Calculated properties

compound & case & method & remark & result \\
\hline
vacuum-separated ZrO$_{2}$ (100) slab containing 6 cation planes and constructed from the non-centrosymmetric orthorhombic structure (space group Pca2_1) & polar axis c, 1×2 cell, bare, doped with 1 Ge for Zr per 51 Å² cell, dopants in the second cation layer & r2SCAN+rVV10 & not checked against measurements; includes the doped film's leaving its phase & Ge dissolution energy from rutile-phase GeO$_{2}$, with monoclinic ZrO$_{2}$ as by-product -0.241 eV per Ge; change in vacuum-level offset upon doping (face nearer the dopants minus far face) -0.05 eV \\
vacuum-separated Hf$_{0.5}$Zr$_{0.5}$O$_{2}$ (001) slab containing 6 cation planes and constructed from the non-centrosymmetric orthorhombic structure (space group Pca2_1) & polar axis c, Hf and Zr in alternate planes, 1×2 cell, with 2 × (OH⁻ added on the positive face and H⁺ added on the negative face), doped with 1 Ge for Hf per 53 Å² cell, dopants in the outermost cation layer at the polarization's negative face & LDA on r2SCAN+rVV10 geometries & not checked against measurements; includes a lasting rearrangement of the host & Ge dissolution energy from rutile-phase GeO$_{2}$, with monoclinic HfO$_{2}$ as by-product -0.414 eV per Ge \\